Calculated properties

Compound; Space group; Case; Method; Result
Sn(SCN)F; Pnma; interstitial K; the study of a defect (r2SCAN+rVV10, against HSE06's band edges, with one trapped carrier's self-interaction removed); "defect formation energy at mid-gap under the most favorable growth conditions 1.75 eV; ΔEf of the interstitial (EF at mid-gap, μ of the pure element) -1.46 eV"
orthorhombic ordered ZrSn₀.₅Si₁.₅; #20; -; r2SCAN meta-GGA; mean formation energy of a set of vacancies 1.95 eV
orthorhombic La₂Cu₂Ge₃; #63; -; r2SCAN meta-GGA; formation energy from the elements -0.68 eV/atom
orthorhombic Ta₂Pt₃S₈; #55; -; r2SCAN meta-GGA; formation energy from the elements -0.88 eV/atom